Computed values

Task: estimate the r²SCAN+rVV10 result for the reaction B-O + HBr → B-Br + H-O of one molecule with one B-O bond in borophosphosilicate glass with three B and two P to 14 Si (modelled as Si28B6P4O75) (at one 1.35 Å bond picked as typical, with the attacked B bonded to 3 O, and the leaving O to 1 B and 1 Si at an angle of 142° to the bond, with the molecule beside it, before it reacts) (remark: the glass is a bond-switching model).
Answer: net atomic charge on the attacked B (Bader) 2.44 e, partial charge (Bader) on the leaving O -1.62 e, atoms-in-molecules (AIM) net charge of the molecule's bromine -0.20 e and q_Bader(transferred H) 0.21 e

Q: What does r²SCAN+rVV10 give for the reaction B-N + CH3OH → B-OCH3 + H-N of one molecule with one B-N bond in amorphous SiBCN with 8% H (modelled as Si28B24N54C8H10) (at one 1.43 Å bond picked as typical, with the attacked B bonded to 2 N and 1 C, and the leaving N to 2 B and 1 Si at angles of 107° and 120° to the bond, with the molecule beside it, before it reacts) (remark: the glass is a bond-switching model)?
A: The net atomic charge on the attacked B (Bader) is 2.12 e, the partial charge (Bader) on the leaving N is -2.24 e, the atoms-in-molecules (AIM) net charge of the molecule's oxygen is -1.18 e and the q_Bader(transferred H) is 0.61 e.